Computed values

We ran ωB97X-D3(BJ) on the insertion reaction ReCl₅ + SiCl₂ → Re(SiCl₃)Cl₄ in the gas phase (remark: an atom bridges the metal and another atom in the product) and found that its Hirshfeld charge on the Re in the product is 0.31 e and its Hirshfeld charge on the Si in the product is 0.27 e. We ran binary-encounter-Bethe (BEB) theory on Hartree-Fock orbitals with an ωB97M-V threshold on gaseous RhBr3 (name: rhodium tribromide) (remark: not checked against measurements; a ground state's spin is unsure) and found that its total electron-impact ionization cross section at 10 eV is 0.109 Å², its total electron-impact ionization cross section at 12 eV is 0.954 Å² and its total electron-impact ionization cross section at 15 eV is 3.44 Å². When an O vacancy with added N (charge -1; 5.4 Å into the amorphous Al2O3 from the interface; nearest its centre are N at 0.0 Å, Al at 1.8 Å and Al at 2.0 Å) in a stack of a-Al₂O₃/a-InGa₃Zn₂O₈ stack is calculated with PBEsol on HSE06 geometries (remark: atoms' shifts narrowly missed their lab check; one small model of the interface; includes a wider rearrangement of the stack), the initial-state O 1s binding-energy shift caused by the defect (one atom 3.2 Å from the defect's centre) is -0.12 eV, the initial-state O 1s binding-energy shift caused by the defect (one atom 3.3 Å from the defect's centre) is -0.20 eV and the initial-state O 1s binding-energy shift caused by the defect (one atom 3.4 Å from the defect's centre) is 0.15 eV. When a Ga atom (bonded to 5 O; 3.56 Å from the defect) at interstitial H (charge -1; as a hydroxyl; nearest metals In at 2.6 Å, In at 2.7 Å, In at 2.7 Å, In at 2.7 Å and In at 2.7 Å) in amorphous indium gallium zinc oxide with an atomic ratio of In:Ga:Zn = 4:1:1 is calculated with HSE06 on r²SCAN geometries (remark: such values missed their lab check; a learned potential made the glass; the structure isn't a minimum in HSE06; it may ionize in a larger cell; metals trap two of the electrons, and in HSE06 such forms are almost never as stable as charge +1), the quadrupole coupling C_Q of ⁷¹Ga is -12.8 MHz. When a single niobium adatom at a close-packed step of Pt(100) is calculated with transition-state theory on RPBE with r²SCAN+rVV10's prefactor (remark: the same calculation in r2SCAN+rVV10 missed its lab check on barriers; the adatom is metastable, as it's lower once it enters or rearranges the surface; the prefactor is assumed, and may be tenfold off), the rate per path of descending the step by exchange (25 °C) is 1.6e+10 s⁻¹, the rate per path of descending the step by exchange (100 °C) is 4.8e+10 s⁻¹ and the rate per path of descending the step by exchange (250 °C) is 1.6e+11 s⁻¹. We ran r²SCAN+rVV10 on scandium-doped, cation-deficient Zn₀.₆₇Mg₀.₃₃O, hexagonal BN-like polymorph with planarity enforced, 4.17% dopant and 2.08% compensating vacancies on cation sites (fully relaxed, single Zn₂₉Mg₁₆Sc₂O₄₈ SQS) and found that its mean Bader charge of Zn is 1.30 e, its mean Bader charge of Mg is 1.74 e, its mean Bader charge of Sc is 2.05 e and its mean Bader charge of O is -1.45 e. We ran HSE06 on Zn on Al's site next to Zn on Al's site in wurtzite AlN in P63mc (charge +1, spin 3/2, about Cs symmetry, nucleus: Al with 4 N at 1.87 to 1.91 Å, 1.91 Å from the atom with the most spin, mean of 2 alike, the lower in isotropic coupling's size of 2 such) (remark: the isotropic part lacks core polarization) and found that its isotropic ²⁷Al hyperfine coupling a is -7.63 MHz and its axial ²⁷Al hyperfine coupling b (A∥ = a + 2b) is 0.35 MHz. When the band of the symmetric C-H stretch of CH3 bonded to Si (3 modes per cell) at the reacting site before the step O-SiMe3* + ZnEt2 → O-ZnEt* + SiMe3Et (earlier: SiMe3(NMe2) binds at O-H and loses NMe2 as HNMe2) on hydroxylated α-Al2O3(0001), with 15.3 bridging OH per nm² (1.4 nm² cell) is calculated with PBEsol (remark: such values missed their lab check in r2SCAN+rVV10), the harmonic wavenumber (intensity-weighted mean) is 2936 cm-1. We ran PBEsol on polar Pca21 ZrO₂ containing 12.5 Al atoms per 100 cation sites and 3.12 compensating vacancies per 100 O sites (dopants successively filling adjacent cation sheets normal to [001]) (uniform P → −P switching, O through the cation planes via Pbcm, unstressed Zr₂₈Al₄O₆₂ cell) (remark: the same calculation in r2SCAN+rVV10 missed its lab check; the polar phase is strongly distorted; real films switch at far lower fields) and found that its intrinsic coercive field from the path's steepest slope (forward) is 13.1 MV/cm and its intrinsic coercive field from the path's steepest slope (backward) is 13.1 MV/cm. When an O atom (neighbours Ga at 1.85 Å (which has 4 O), Ga at 1.88 Å (4 O), Ga at 1.98 Å (4 O); 5.57 Å from the defect) at an O vacancy (charge +1; the missing O was bonded to 3 Ga; nearest metals Ga at 1.9 Å, Ga at 2.2 Å, Ga at 3.1 Å, Ga at 3.1 Å and Ga at 3.2 Å) in amorphous Ga2O3 is calculated with r2SCAN (remark: a learned potential made the glass; this form is never the stable one in HSE06), the net s spin on the atom (in its PAW sphere) is 0.016 electrons and the net p spin on the atom (in its PAW sphere) is 0.071 electrons. When crystalline silicon (Fd-3m) with 3.9×10²⁰ cm⁻³ of indium impurities occupying 0.781% of the lattice sites (periodic dopants in the neutral charge state, lattice vectors of the r2SCAN-relaxed undoped host, spin-orbit effects omitted) is calculated with r2SCAN (remark: not checked against measurements), the shift on doping of the lowest level into which the valence band edge splits is -0.362 eV, the spectral weight of the lowest level into which the valence band edge splits is 20 %, the shift on doping of the second-lowest level into which the valence band edge splits is 0.143 eV and the spectral weight of the second-lowest level into which the valence band edge splits is 79 %. We ran ωB97M-V/C-PCM//B3LYP-D4 on the NH₃-assisted Si(NH₂)₂(OH)-NH₂ + H2O reaction (aqueous Si–N cleavage, silicon nitride cluster model) (direct mechanism with no adduct intermediate, 3 additional explicit waters, etchant concentration 1 mol/L) (remark: this method missed its lab check) and found that its Gibbs energy of the reactant complex relative to the separated reactants (25 °C) is 26.8 kJ/mol, its Gibbs energy of the transition state relative to the separated reactants (Si-O forms, Si-N breaks and H transfer, 25 °C) is 72.2 kJ/mol and its Gibbs energy of the product complex relative to the separated reactants (25 °C) is -28.1 kJ/mol. When the second TS in the aqueous Sc-O bond-breaking reaction between HF and the Sc(OH)₂(H₂O)-OSc(OH)₂(H₂O) cluster model of Sc₂O₃ (3 further explicit waters, etchant at 1 mol/L, a path on which the metal first binds the new group; at this point: Sc-O breaks) is calculated with ωB97M-V/SMD//B3LYP-D4, the Sc-O Wiberg bond order (bond to the leaving group) is 0.07, the intrinsic atomic orbital charge on the central Sc is 1.42 e and the intrinsic atomic orbital charge on the leaving O is -0.84 e. When the reaction 1/2 F2(g) → F(surface) on F/W(100) with 10.0 F atoms nm⁻² adsorbed on the originally clean surface (periodic surface cell, 0.80 nm² in area) is calculated with rev-vdW-DF2//r²SCAN+rVV10 (remark: r2SCAN+rVV10 missed its lab check; r2SCAN+rVV10's magnetism here may be an artefact), the mean reaction energy (from zero up to this coverage) is -4.48 eV and the mean reaction energy (from 7.5 per nm² up to this coverage) is -4.39 eV. We ran PBEsol on the band of the bend of OH bonded to Si (5 modes per cell) at the reacting site after the step O-H* + MoO2Cl2 → O-MoO2Cl* + HCl on OH-terminated 4H-SiC(0001) (one OH per surface Si atom) (computational cell 1.0 nm² in area) (remark: not checked against measurements; an idealized termination; the product may have lower forms; rough, from few k-points) and found that its infrared intensity (per cell, summed over both in-plane directions) is 250 km/mol. When silicon-doped InSb (F-43m) with a dopant concentration of 9.0×10²⁰ atoms/cm³ (6.25% of the indium replaced) (periodic dopant array, charge state q = 0, cell fixed to the undoped r2SCAN+rVV10 lattice, no SOC) is calculated with HSE06 on r²SCAN geometries (remark: not checked against measurements), the shift of the valence band edge on doping (aligned at the host's cores) is -0.091 eV, the spectral weight kept by the valence band edge is 96 %, the share of the valence band edge on Si is 0.5 %, the shift of the conduction band edge on doping (aligned at the host's cores) is -0.294 eV, the spectral weight kept by the conduction band edge is 92 % and the share of the conduction band edge on Si is 4.2 %. When the NH₃-assisted Si(NH₂)(OH)₂-NHSiH₃ + H2O reaction (aqueous Si–N cleavage, silicon nitride cluster model) (1 M etchant, 3 more waters treated explicitly, associative channel) is calculated with LC-ωPBE-D3(BJ)/SMD//B3LYP-D4 (remark: this method missed its lab check; in ωB97M-V/SMD it lies below a neighboring minimum, so is no barrier from that side), the Gibbs energy of the second transition state relative to the separated reactants (H transfer, 25 °C) is 9.2 kJ/mol and the Gibbs energy of the fifth transition state relative to the separated reactants (Si-N breaks, 25 °C) is 19.5 kJ/mol. We ran r²SCAN on r²SCAN+rVV10 geometries on the 180° wall between polar domains on the (112̄0) plane of wurtzite Al₀.₆₆₇Mg₀.₁₆₇Zr₀.₁₆₇N (armchair inversion domain boundary, single random configuration of 240 sites) (remark: not checked against measurements) and found that its wall energy is 228 mJ/m² and its mean barrier for the wall to move one step, held flat is 155 mJ/m². When the reaction in water in which H₂O₂ oxidizes the Si–H bond of Si(SiH₃)₃–H (a molecular model of silicon) (alternative to the lowest reaction path found, via single-step oxidation, 4 extra explicit waters, c(etchant) = 1 mol/L) is calculated with ωB97M-V/SMD//B3LYP-D4 (remark: this method missed its lab check), the Gibbs energy barrier at 25 °C (largest rise from the reactants or any minimum reached first) is 146.2 kJ/mol. We ran LAK on r²SCAN geometries on Si₃Ge (space group P-4m2) in which Sn replaces 0.521% of the Si atoms (1.9×10²⁰ cm⁻³) (chemically ordered alloy, supercell of neutral dopants, mm2 dopant site with 2 Si and 2 Ge nearest neighbors, lattice constants from undoped r2SCAN, SOC not included) (remark: not checked against measurements) and found that its computed band gap of the undoped host is 0.929 eV. We ran r2SCAN on Cr at the Rh/β-Si₃N₄ coincidence phase boundary, (111) plane of Rh against (0001) plane of β-Si₃N₄ (Rh-site substitutional solute 0.9 Å off the interface plane, 1 solute per 1.56 nm², 25:3 surface-cell ratio, 30° in-plane rotation, Si₃N₄ under 2% and 2% strain) (remark: not checked against measurements; an idealized interface, with no sites tried inside the Si3N4) and found that its segregation energy from a substitutional site in bulk Rh (negative if bound) is -0.39 eV. When Ni interstitial in amorphous SiBCN with an H content of 8% (Fermi level in the centre of the gap) is calculated with PBEsol on r²SCAN geometries (remark: not checked against measurements; the glass is a bond-switching model; the guest binds to a flaw of the glass in some cells), the most stable charge state is 0.00 e. We ran LAK on r²SCAN geometries on an O atom (bonded to 3 In and 1 Ga at 1.89 to 2.30 Å) in In-Ga-O in the amorphous phase (In:Ga at. ratio 1:1) (no defects, quench #5) (remark: such values missed their lab check; a learned potential made the glass) and found that its quadrupole coupling C_Q of ¹⁷O is 2.27 MHz. We ran HSE06 on substitutional W on the Hf site complexed with substitutional Ba on the Hf site in monoclinic hafnium oxide in #14 (charge +1, spin 1/2, about C1 symmetry, nucleus: O with 1 O at 2.03 Å and 4 Hf at 2.15 to 2.79 Å, with the most spin) (remark: a lower, rearranged state exists) and found that its isotropic ¹⁷O hyperfine coupling a is -80.2 MHz, its axial ¹⁷O hyperfine coupling b (A∥ = a + 2b) is -90.0 MHz, its quadrupole coupling eQVzz/h of ¹⁷O is -7.56 MHz, its field-gradient asymmetry η is 0.11, its net spin on the atom (in its Voronoi cell) is 0.545 electrons and its net s spin on the atom (in its PAW sphere) is 0.013 electrons. When tetragonal ditantalum silicide in #140 is calculated with PBEsol on rescaled r²SCAN geometries (remark: not checked against measurements), the bulk ballistic conductance per area at 300 K (along [110]) is 0.389 ×10¹⁵ S/m². When a regular Si-Si bond near the Si₄O₅N₂/Si(001) interface with an N atom added (0.1 angstroms inside the Si₄O₅N₂ (amorphous) from interface 2) is calculated with HSE06 (remark: one site in one model; a lower state of another sort isn't counted; not checked against measurements), the binding energy (positive if bound) relative to a free N atom (charge 0 before and after) is 5.71 eV and the binding energy (positive if bound) relative to a free N atom (Fermi level at mid-gap of Si) is 5.71 eV. We ran r²SCAN+rVV10 on r²SCAN geometries on an additional Ir atom in carbon-doped oxide (SiCOH) with one methyl per Si atom (lowest-energy site per supercell, averaged over supercells) (remark: not checked against measurements; the glass is a bond-switching model) and found that its transition level above valence band (+1/0) is 2.41 eV and its transition level above valence band (0/-1) is 3.66 eV. When the gas-phase reaction of Ir(hfac)(CO)₂ with SiH₂Cl₂ to give Ir(SiH₂Cl)(hfac)Cl(CO)₂ (hfac: hexafluoroacetylacetonate) is calculated with PW6B95-D3(BJ)//ωB97X-D3(BJ) (remark: the same calculation in ωB97M-V missed its lab check on transition metals' reaction enthalpies), the reaction enthalpy at 298 K is 6.8 kJ/mol. We ran LDA on ZrO₂ in the polar orthorhombic Pca2_1 phase (polar-phase (011) in-plane lattice, ε∥ = +1%, this phase in its lowest-energy epitaxial orientation) (remark: not checked against measurements) and found that its shortest edge of the pseudocubic cell is 5.015 Å, its middle edge of the pseudocubic cell is 5.037 Å and its longest edge of the pseudocubic cell is 5.266 Å. When a surface O atom (bonded to 2 Sn, and to Zn of the adsorbate; 0.7 Å below the adsorbate-free surface's top heavy atom) beside the adsorbed product of the step O-ZnEt* + H2O → O-Zn(OH)* + C2H6 (earlier: ZnEt2 binds at O-H and loses Et as C2H6) on hydroxylated rutile SnO2(110), with 4.7 terminal OH and 4.7 bridging OH per nm² (coverage 0.78 per nm²) is calculated with HSE06 ΔSCF on r²SCAN+rVV10 geometries (remark: its lab check passed, but had no case like this; the product may have lower forms), the core-level O 1s binding energy (from the vacuum level of the adsorbate-free surface, calibrated to one measured line) is 536.17 eV and the core-level O 1s binding-energy shift (relative to the substrate's own line) is 0.13 eV. We ran PBE0-D3(BJ)/SMD//B3LYP-D4 with no outer waters on the aqueous conversion of [Bi(C2H3O2)(OH)(H2O)4]⁺ (pentagonal pyramidal, singlet, ligand bound by 1 carboxyl O) to [Bi(C2H3O2)(OH)(H2O)3]⁺ (pentagonal pyramidal, singlet, ligand bound by 2 carboxyl O) (balanced by liquid water; ligand, in any protonation state: acetate) (remark: not checked against measurements) and found that its standard Gibbs energy change at 25 °C is -11.2 kJ/mol. We ran r²SCAN-D4/SMD//B3LYP-D4 with no outer waters and a literature proton hydration energy on the acid dissociation [Fe(C₆H₄O₂)(H₂O)₄] ⇌ [Fe(C₆H₄O₂)(OH)(H₂O)₂]⁻ + H₂O + H⁺ in aqueous solution (ligand, in any protonation state: catecholate) (remark: the same calculation in ωB97M-V/SMD missed its lab check; the method's mean absolute error on like measurements is 4.0 log units) and found that its pKa at 25 °C is 11.1.